DFT results

Crystal; System; Method; Remark; Direct multiphonon capture cross-section at 300 K (electron capture at charge 0) [cm²]
3C-CSi; Sc_{Si}, net spin 1 μB at charge 0 and 0 μB at charge -1; DD-r2SCAN + one-dimensional multiphonon theory with HSE06 coupling; "other routes probably dominate; such values missed their lab check badly, and real capture can be far faster"; 9e-22